First-principles data

PtMo2Se2Te4 (space group P-6m2) was studied in rev-vdW-DF2, where its density of states within about 0.2 eV of the Fermi level equals 0.405 states/eV per atom.
Within HISS, NbZrW2C4 (space group P2/m) (on the lattice of HfZrW2C4) is found to have a density of states within about 0.2 eV of the Fermi level of 0.273 states/eV per atom.
Within TM, SrMg5Ga2 (space group Immm) is found to have a density of states within about 0.2 eV of the Fermi level of 0.390 states/eV per atom.
CoNi5Cu4 (space group P4/mmm) (-0.8% uniaxial strain along [100]) was studied in GGA-PBEsol (remark: doubtful: the average over energy may be far from the value at the Fermi level itself, and can even change the other way), where its density of states within about 0.2 eV of the Fermi level equals 1.082 states/eV per atom.
Within WC, Bi2Sc2O (space group P4/mmm) (at 8 GPa) is found to have a density of states within about 0.2 eV of the Fermi level of 0.780 states/eV per atom.
TaSe2 (space group R3m) (at 6 GPa) was studied in HSE06+D3(BJ), where its density of states within about 0.2 eV of the Fermi level equals 0.579 states/eV per atom and its mean Fermi velocity equals 3.889 10⁵ m/s.
Within r²SCAN, ScTe2 (space group Immm) is found to have a density of states within about 0.2 eV of the Fermi level of 0.301 states/eV per atom.
Co4Ag3 (space group R-3m) (+0.75% uniaxial strain along [11-20]) was studied in GGA-PBEsol, where its density of states within about 0.2 eV of the Fermi level equals 0.638 states/eV per atom, its spin polarisation near the Fermi level equals -52.94 %, its largest spin moment on one atom equals 1.750 μB, its energy relative to the unstrained cell equals 0.461 meV/atom and its uniaxial stress, positive in tension equals 1.458 GPa.